{"compound": "ZnIn2Se4", "space_group": "Aem2", "system": "(001) biaxial strain, ε = +1.2%", "method": "GGA-PBEsol", "hole effective mass (harmonic mean over directions) [m_0]": 0.335, "strain-induced change in total energy [meV per atom]": 1.091, "average in-plane stress (tensile positive) [GPa]": 0.570}
{"compound": "NaMn2InTe4", "space_group": "I-42m", "method": "GGA-PBE", "maximum spin magnetic moment on a single atom [μB]": 4.016}
{"compound": "MgCoO2", "space_group": "Pmn21", "method": "LAK", "total magnetic moment per atom [μB/atom]": 0.75}
{"compound": "WMo", "space_group": "R-3m", "method": "GGA-PBEsol", "wavenumber of the lowest-lying optical phonon at the Brillouin zone centre (negative if imaginary) [cm^-1]": 134.2}
{"compound": "YS", "space_group": "Fm-3m", "system": "on the lattice of LaS", "method": "GGA-PBEsol", "density of electronic states g(E) within roughly 0.2 eV on either side of the Fermi level [states/eV per atom]": 0.561, "average vF [10⁵ m/s]": 7.291}
{"compound": "Ba2ZrPbO6", "space_group": "P4/mmm", "system": "(001) biaxial strain, ε = +3%", "method": "GGA-PBE", "atomic volume [A^3/atom]": 16.5}
{"compound": "ScAlN2", "space_group": "P4/mmm", "system": "(001) biaxial strain, ε = -1%", "method": "GGA-PBE", "theoretical lowest direct band-gap energy E_dir [eV]": 0.688}
{"compound": "PbCaFeBiO6", "space_group": "F-43m", "system": "in the PbCaFeNbO6 lattice", "method": "AM05+U", "density of electronic states g(E) within roughly 0.2 eV on either side of the Fermi level [states/eV per atom]": 0.163, "spin polarisation near the Fermi level [%]": 7.69, "maximum spin magnetic moment on a single atom [μB]": 3.760}
{"compound": "CoNi3Si8", "space_group": "P4/mmm", "method": "LDA", "formation enthalpy [eV atom⁻¹]": -0.53}
{"compound": "ScInAlN3", "space_group": "Imm2", "method": "GGA-PBE", "lattice constant a [Å]": 3.127, "lattice parameter b [Å]": 4.529, "lattice constant c [Å]": 9.402, "mass density [g/cc]": 5.706, "average nearest-neighbour interatomic distance [Å]": 2.141, "minimum first-shell coordination distance d_min of Sc [Å]": 2.155}
{"compound": "Ca2CdH6", "space_group": "I4/mmm", "method": "HSEsol", "theoretical Eg [eV]": 0.56}
{"compound": "KScZr2O6", "space_group": "Pmm2", "method": "LDA", "remark": "doubtful", "hole effective mass (harmonic mean over directions) [m_0]": 1.867}